Calculated properties

crystal, case, theory, remark, oxygen-17 isotropic hyperfine coupling (HFC) [MHz], smallest-magnitude principal value of the ¹⁷O hyperfine tensor [MHz], principal ¹⁷O HFCC (middle in magnitude) [MHz], principal value of A(¹⁷O) with the largest magnitude [MHz]
a-InGaZnO (In:Ga:Zn = 2:1:1), "O atom (neighbours Zn at 2.01 Å (which has 4 O), In at 2.16 Å (5 O), In at 2.23 Å (5 O), In at 2.31 Å (6 O); 2.75 Å from the defect) at an O vacancy with one H 2.3 Å away (charge 0; as H on metal; the missing O was bonded to 4 In; the metals nearest to the vacant site are In at 1.9 Å, In at 2.3 Å, In at 2.6 Å, In at 2.8 Å and In at 3.5 Å)", LAK on r2SCAN geometries, not checked against measurements; a learned potential made the glass; this form is never the stable one in HSE06, -36.9, -31.0, -31.2, -48.6
non-crystalline In-Ga oxide of metal composition In:Ga = 1:1, "O atom (neighbours Ga at 1.91 Å (which has 4 O), In at 2.05 Å (4 O), In at 2.19 Å (5 O); 3.4 Å from the defect) at an O vacancy with one H 3.4 Å away (charge 0; as H on metal; the missing O was bonded to 3 In and 1 Ga; the metals nearest to the vacant site are In at 1.6 Å, Ga at 2.2 Å, In at 2.3 Å, In at 3.3 Å and Ga at 3.6 Å)", LAK on r2SCAN geometries, not checked against measurements; a learned potential made the glass; this form is never the stable one in HSE06, -40.0, -28.4, -28.6, -63.1
amorphous In-Ga oxide (In:Ga = 1:5), "O atom (neighbours Ga at 1.86 Å (which has 4 O), Ga at 1.98 Å (5 O), In at 2.17 Å (6 O); 2.86 Å from the defect) at an O vacancy with one H 3.0 Å away (charge 0; as H on metal; the missing O was bonded to 3 Ga; the metals nearest to the vacant site are Ga at 1.6 Å, Ga at 1.8 Å, Ga at 2.2 Å, Ga at 3.5 Å and Ga at 3.5 Å)", LAK on r2SCAN geometries, not checked against measurements; a learned potential made the glass; this form is never the stable one in HSE06, -66.0, -47.0, -48.0, -103